## 4H-carborundum, Ta-for-Si substitution (Ta_Si), 4H polytype, charge 0, spin 1/2, on the quasi-cubic site of Si, about C1 symmetry, nucleus: Si with 4 C at 1.87 to 1.90 Å, 3.21 Å from the atom with the most spin
PBEsol on HSE06 geometries results
remark: not fully relaxed
net spin on the atom (in its Voronoi cell): 0.021 electrons

## m-hafnium(IV) oxide, Si-Al pair (Si_Hf–Al_Hf), charge 0, spin 1/2, about C1 symmetry, nucleus: Hf with 7 O at 2.03 to 2.32 Å, 2.14 Å from the atom with the most spin
r2SCAN on HSE06 geometries results
remark: a lower, rearranged state exists
net spin on the atom (in its Voronoi cell): -0.005 electrons